According to r2SCAN, a Mg atom occupying a Si lattice site adjacent to a Ti atom occupying a Si lattice site in beta-silicon nitride (charge -2, C1 symmetry, local vibrational mode: the 2nd highest of 4, mostly of atoms other than the defect's Mg) (remark: may lie within the host's longitudinal optical band) has a share of the mode's kinetic energy (on an N 1.94 Å from the defect's Mg, the higher in share of 2 such) of 0.69, a share of the mode's kinetic energy (on a nearby Si, the higher in share of 2 such) of 0.09, a share of the mode's kinetic energy (on a nearby Si, the lower in share of 2 such) of 0.08 and a share of the mode's kinetic energy (on an N 1.94 Å from the defect's Mg, the lower in share of 2 such) of 0.03.
At the r2SCAN level, a substitutional B impurity adjacent to a single vacancy in diamond cubic silicon in Fd-3m (charge -1, C3v symmetry, local vibrational mode: the only one, 2-fold degenerate) (remark: the ground state's spin is unsure) shows a share of the mode's kinetic energy (on the defect's B) of 0.78, a share of the mode's kinetic energy (on a Si 2.03 Å from the defect's B, the highest in share of 3 such) of 0.07, a share of the mode's kinetic energy (on a Si 2.03 Å from the defect's B, the 2nd highest in share of 3 such) of 0.07 and a share of the mode's kinetic energy (on a Si 2.03 Å from the defect's B, the 3rd highest in share of 3 such) of 0.07.
At the r2SCAN level, a P-on-In antisite in zinc-blende indium phosphide in F-43m (charge +2, Td symmetry, local vibrational mode: the highest of 2 found about its light atoms, 3-fold degenerate) (remark: further local modes may be missing) shows a share of the mode's kinetic energy (on the defect's P) of 0.61, a share of the mode's kinetic energy (on a P 2.27 Å from the defect's P, the highest in share of 4 such) of 0.08, a share of the mode's kinetic energy (on a P 2.27 Å from the defect's P, the 2nd highest in share of 4 such) of 0.08, a share of the mode's kinetic energy (on a P 2.27 Å from the defect's P, the 3rd highest in share of 4 such) of 0.08 and a share of the mode's kinetic energy (on a P 2.27 Å from the defect's P, the 4th highest in share of 4 such) of 0.08.
At the r2SCAN level, a H interstitial defect adjacent to a H interstitial defect in ordered Hf₀.₅Zr₀.₅O₂ in Pc (polar orthorhombic phase, Hf and Zr in alternate (001) planes, charge 0, C1 symmetry, local vibrational mode: the highest of 4, mainly a stretch of H-H) shows a share of the mode's kinetic energy (on the other of the defect's two H) of 0.51 and a share of the mode's kinetic energy (on one of the defect's two H) of 0.49.
According to r2SCAN, an As atom occupying a Si lattice site adjacent to a C-on-Si antisite in 4H-silicon carbide (4H polytype, charge +1, C1 symmetry, local vibrational mode: the 6th highest of 6 found about its light atoms, mainly a stretch of C-C, in a phonon gap) (remark: the defect has a further local mode, which wasn't calculated) has a share of the mode's kinetic energy (on a C 1.68 Å from the defect's C) of 0.47, a share of the mode's kinetic energy (on the defect's C) of 0.16, a share of the mode's kinetic energy (on a C 1.69 Å from the defect's C) of 0.07, a share of the mode's kinetic energy (on a C 1.67 Å from the defect's C) of 0.06 and a share of the mode's kinetic energy (on a nearby C) of 0.02.
At the r2SCAN level, an Y atom occupying a Hf lattice site adjacent to a H interstitial defect in hafnium silicate in I4₁/amd (charge 0, C1 symmetry, local vibrational mode: the highest of 4, mainly a stretch of O-H) shows a share of the mode's kinetic energy (on the defect's H) of 0.94, a share of the mode's kinetic energy (on an O 0.99 Å from the defect's H) of 0.06 and an angle of the motion from the c axis (for the defect's H) of 86 degrees.
At the r2SCAN level, interstitial H in HfO2 in Pca21 (charge -1, C1 symmetry, local vibrational mode: the 3rd highest of 3) shows a share of the mode's kinetic energy (on the defect's H) of 0.90, a share of the mode's kinetic energy (on an O 2.14 Å from the defect's H) of 0.04 and a share of the mode's kinetic energy (on an O 2.29 Å from the defect's H) of 0.03.
At the r2SCAN level, a Li atom occupying a Ga lattice site adjacent to a H interstitial defect in beta-gallium oxide in C2/m (charge -1, at a 4-fold site of Ga, Cs symmetry, local vibrational mode: the highest of 2, mainly a stretch of O-H) shows a share of the mode's kinetic energy (on the defect's H) of 0.94 and a share of the mode's kinetic energy (on an O 0.97 Å from the defect's H) of 0.06.
At the r2SCAN level, a N atom occupying an O lattice site adjacent to a P atom occupying a Si lattice site in α-quartz silica in P3₂21 (charge 0, C1 symmetry, local vibrational mode: the 3rd highest of 3, in a phonon gap) shows a share of the mode's kinetic energy (on an O 1.57 Å from the defect's P, the higher in share of 2 such) of 0.34, a share of the mode's kinetic energy (on an O 1.57 Å from the defect's P, the lower in share of 2 such) of 0.30 and a share of the mode's kinetic energy (on the defect's P) of 0.14.
According to r2SCAN, N on O's site next to Na on Mg's site in MgO in Fm-3m (charge +3, C1 symmetry, local vibrational mode: the highest of 3) has a share of the mode's kinetic energy (on the defect's N) of 0.58, a share of the mode's kinetic energy (on an O 1.39 Å from the defect's N) of 0.22, a share of the mode's kinetic energy (on an O 1.40 Å from the defect's N) of 0.18 and an angle of the motion from a ⟨111⟩ direction (for the defect's N) of 25 degrees.
According to r2SCAN, a Cd atom occupying a Ga lattice site adjacent to a H interstitial defect in zinc-blende gallium phosphide (charge 0, C3v symmetry, local vibrational mode: the 2nd highest of 4, a bend or wag of H across its bond to P, 2-fold degenerate) has a share of the mode's kinetic energy (on the defect's H) of 0.47, a share of the mode's kinetic energy (on a P 1.40 Å from the defect's H) of 0.30, a share of the mode's kinetic energy (on a nearby Ga, the highest in share of 3 such) of 0.03, a share of the mode's kinetic energy (on a nearby Ga, the 2nd highest in share of 3 such) of 0.02 and a share of the mode's kinetic energy (on a nearby Ga, the 3rd highest in share of 3 such) of 0.02.
At the r2SCAN level, a C atom occupying an O lattice site adjacent to a Mo atom occupying an In lattice site in bixbyite indium oxide in Ia-3 (charge +3, C1 symmetry, local vibrational mode: the 2nd highest of 2) shows a share of the mode's kinetic energy (on the defect's C) of 0.56, a share of the mode's kinetic energy (on an O 1.33 Å from the defect's C) of 0.12, a share of the mode's kinetic energy (on a nearby O) of 0.12, a share of the mode's kinetic energy (on a Mo 1.82 Å from the defect's C) of 0.02 and an angle of the motion from a ⟨110⟩ direction (for the defect's C) of 18 degrees.
At the r2SCAN level, N on S's site in 2H-MoS2 in P63/mmc (2H polytype, at the measured lattice, charge 0, C3v symmetry, local vibrational mode: the highest of 3) shows a share of the mode's kinetic energy (on the defect's N) of 0.87, a share of the mode's kinetic energy (on a Mo 2.00 Å from the defect's N, the higher in share of 2 such) of 0.03, a share of the mode's kinetic energy (on a Mo 2.00 Å from the defect's N, the lower in share of 2 such) of 0.03, a share of the mode's kinetic energy (on a Mo 2.01 Å from the defect's N) of 0.03 and an angle of the motion from the c axis (for the defect's N) of 2 degrees.
According to r2SCAN, Al on Ga's site next to interstitial H in wurtzite GaN in P63mc (charge +1, Cs symmetry, local vibrational mode: the 4th highest of 6, mostly of atoms other than the defect's H and Al, in a phonon gap) has a share of the mode's kinetic energy (on an N 1.01 Å from the defect's H) of 0.38, a share of the mode's kinetic energy (on a nearby N) of 0.29 and a share of the mode's kinetic energy (on the defect's H) of 0.07.
At the r2SCAN level, a substitutional As impurity adjacent to a substitutional N impurity in cubic diamond (carbon) (charge 0, Cs symmetry, local vibrational mode: the only one found about its light atoms) (remark: further local modes may be missing) shows a share of the mode's kinetic energy (on the defect's N) of 0.50, a share of the mode's kinetic energy (on a C 1.37 Å from the defect's N) of 0.24, a share of the mode's kinetic energy (on a C 1.38 Å from the defect's N) of 0.21 and an angle of the motion from a ⟨110⟩ direction (for the defect's N) of 2 degrees.
According to r2SCAN, a substitutional C impurity adjacent to a H interstitial defect in diamond-cubic germanium (at the measured lattice, charge -1, C3v symmetry, local vibrational mode: the 2nd highest of 4, a bend or wag of H across its bond to C, 2-fold degenerate) has a share of the mode's kinetic energy (on the defect's H) of 0.96 and a share of the mode's kinetic energy (on the defect's C) of 0.04.
According to r2SCAN, an In monovacancy adjacent to a H interstitial defect in IGZO in P2/m (Ga and Zn ordered in rows, charge -2, Cs symmetry, local vibrational mode: the 3rd highest of 3, a bend or wag of H across its bond to O) has a share of the mode's kinetic energy (on the defect's H) of 0.89 and a share of the mode's kinetic energy (on an O 0.98 Å from the defect's H) of 0.07.
According to r2SCAN, a H interstitial defect in tungstenite (tungsten disulfide) in P6₃/mmc (2H polytype, at the measured lattice, charge -1, Cs symmetry, local vibrational mode: the 4th highest of 4, mostly of atoms other than the defect's H, in a phonon gap) has a share of the mode's kinetic energy (on an S 1.48 Å from the defect's H) of 0.74 and a share of the mode's kinetic energy (on the defect's H) of 0.02.
At the r2SCAN level, a C interstitial defect in zinc-blende Si₀.₅Ge₀.₅ (an ordered alloy, charge 0, C2v symmetry, local vibrational mode: the 2nd highest of 3, mainly a stretch of Ge-C) shows a share of the mode's kinetic energy (on the defect's C) of 0.88, a share of the mode's kinetic energy (on a Ge 1.84 Å from the defect's C) of 0.09 and an angle of the motion from a ⟨100⟩ direction (for the defect's C) of 0 degrees.
At the r2SCAN level, N on O's site in α-Al2O3 in R-3c (charge +3, C1 symmetry, local vibrational mode: the only one) (remark: the structure may be metastable in r2SCAN; may lie within the host's longitudinal optical band) shows a share of the mode's kinetic energy (on the defect's N) of 0.55, a share of the mode's kinetic energy (on an O 1.48 Å from the defect's N) of 0.20, a share of the mode's kinetic energy (on an O 1.51 Å from the defect's N) of 0.10 and an angle of the motion from the c axis (for the defect's N) of 14 degrees.
According to r2SCAN, an Al atom occupying a Zr lattice site adjacent to a H interstitial defect in monoclinic zirconia (charge 0, C1 symmetry, local vibrational mode: the 2nd highest of 2, a bend or wag of H across its bond to O) has a share of the mode's kinetic energy (on the defect's H) of 0.93, a share of the mode's kinetic energy (on an O 0.97 Å from the defect's H) of 0.02 and a share of the mode's kinetic energy (on the defect's Al) of 0.02.